- gas-phase dissociation CuCp(PF3) → CuCp + PF3: r2SCAN-D4//ωB97X-D3(BJ) (remark: not checked against measurements) 0 K bond dissociation energy 2.39 eV
- monoclinic HfO2 (space group P21/c), Si on Hf's site next to interstitial H, charge -1, C1 symmetry, local vibrational mode: the 2nd highest of 6, a bend or wag of H across its bond to Si: RPBE at r2SCAN's lattice mode frequency (harmonic) 961 cm^-1
- CH₂C* → CHC* + H* on Ru(0001): r2SCAN+rVV10//rev-vdW-DF2 (remark: not checked against measurements) reaction energy E_rxn, non-interacting separate adsorbates -0.18 eV
- rhombohedral YOF (space group R-3m), B on F's site: r2SCAN QTAIM charge of the B atom with the defect in the -4 charge state -2.13 e